DFT results

1. rhombohedral Y3ScO6 in R3, (10-10)-plane biaxial strain: +1%: optB88-vdW theoretical direct band gap 4.754 eV
2. tetragonal AlGaB2As4 in P-42m, using the AlGaB2P4 cell parameters: PBE0@PBE theoretical direct band gap 1.665 eV